DFT results

With DFT-r2SCAN, we obtain for La2Pt3Ge4Si (P-4m2) a ρλ figure of merit along the worst transport axis of 32.3 ×10⁻¹⁶ Ω m².
Calculations on Ca3Pd4Zn4 (Immm) with DFT-r2SCAN yield a ρλ figure of merit along the worst transport axis of 21.5 ×10⁻¹⁶ Ω m².
Calculations on K4AmNb5O15 (C2/m) with DFT-r2SCAN yield a ρλ figure of merit along the worst transport axis of 40.4 ×10⁻¹⁶ Ω m² and a spin polarization P of the electric current of -48 %.
Calculations on CoIrTe6 (R-3) with DFT-r2SCAN yield a ρλ figure of merit along the worst transport axis of 30.7 ×10⁻¹⁶ Ω m².
Calculations on TaNbRuRh (I-4m2) with DFT-r2SCAN yield a ρλ figure of merit along the worst transport axis of 6.82 ×10⁻¹⁶ Ω m².
With DFT-r2SCAN, we obtain for NpCuAs2 (P4/nmm) a ρλ figure of merit along the worst transport axis of 339 ×10⁻¹⁶ Ω m².
With DFT-r2SCAN, we obtain for Nb10Ge7 (P-31m) a ρλ figure of merit along the worst transport axis of 23.4 ×10⁻¹⁶ Ω m².
With DFT-r2SCAN, we obtain for TiNi6Ge (P4/mmm) a ρλ figure of merit along the worst transport axis of 31.6 ×10⁻¹⁶ Ω m².